With r²SCAN, we obtain for palladium selenide (Pd₃Se₂) (space group Cmcm, #63) a colour CIELAB (L*) of 81, a colour CIELAB (a*) of 1, a colour CIELAB (b*) of 13 and a colour CIELAB (C*) of 13. Calculations on the Zr-Co compound Zr₆Co₂₃ (space group Fm3̄m, #225) with r²SCAN yield a unscreened plasma energy of free electrons of 2.14 eV, a lowest plasmon of 9.52 eV, a plasmonic quality −ε1/ε2 at 633 nm of 0.09, a sunlight absorbed by an opaque piece of 36 %, a daylight through a 10 nm film of 16 % and a mean interband ε2 from 800 to 2500 nm of 60. With r2SCAN+U, we obtain for Li3CrCl6 (space group R-3) a magnetisation of 0.17 T. Calculations on the Zr-Mn-Ni compound Zr₃Mn₂Ni (space group P4/mmm, #123) with r²SCAN yield a states at the Fermi level per eV per atom of its element (Zr 4d) of 0.63, a states at the Fermi level per eV per atom of its element (Mn 3d) of 0.27 and a states at the Fermi level per eV per atom of its element (Ni 3d) of 0.50. With r2SCAN+rVV10, we obtain for C₂₄H₂₂ClNO₃ (space group P1, #1) an electrons per atom (filled shells, C 2p) of 2.8, a band centre from the valence band top (filled shells, C 2p) of -4.90 eV, an electrons per atom (filled shells, H 1s) of 0.7, a band centre from the valence band top (filled shells, H 1s) of -5.57 eV, an electrons per atom (filled shells, O 2p) of 4.4 and a band centre from the valence band top (filled shells, O 2p) of -3.84 eV. With r2SCAN+rVV10, we obtain for silver lead indium chloride (Ag₂PbInCl₈) (space group P2/m, #10) a site moments (Ag) of 0.19 μB. Calculations on Ba2Pd3Bi5 (space group Ibam) with r2SCAN+rVV10 yield a nearest neighbours (Pd–Bi) of 2.74 Å and a nearest neighbours (Ba–Bi) of 3.47 Å. With r²SCAN, we obtain for Y3RhSn3Ge2 (space group P-62m) a field gradient Vzz (Y) of -1.52 ×10²¹ V/m², a field gradient's asymmetry (Y) of 0.28, a field gradient Vzz (Rh) of 0.82 ×10²¹ V/m², a field gradient's asymmetry (Rh) of 0.00, a field gradient Vzz (Sn) of -15.4 ×10²¹ V/m² and a field gradient's asymmetry (Sn) of 0.01. With r2SCAN+rVV10, we obtain for Tl₂TcI₄Br₂ (space group C2/m, #12) a quadrupole coupling size (Br) of 216 MHz and a highest NQR line (Br) of 108 MHz. With HSE, we obtain for lead indium chloride (PbInCl₃) (space group R3̄, #148) a theoretical band gap of 3.01 eV. With r²SCAN, we obtain for the Y-Ru-Sn compound YRuSn (space group Pnma, #62) an electrons per atom (filled shells, Sn 5p) of 2.7 and a band centre from the Fermi level (filled shells, Sn 5p) of -3.00 eV. Calculations on zinc antimonide (Zn₃Sb₂) (space group P4̄2₁m, #113) with r²SCAN yield an electrons per atom (filled shells, Zn 3d) of 10, a band centre from the Fermi level (filled shells, Zn 3d) of -7.86 eV, an electrons per atom (filled shells, Sb 5s) of 1.8, a band centre from the Fermi level (filled shells, Sb 5s) of -9.71 eV, an electrons per atom (filled shells, Sb 5p) of 4.4 and a band centre from the Fermi level (filled shells, Sb 5p) of -3.03 eV.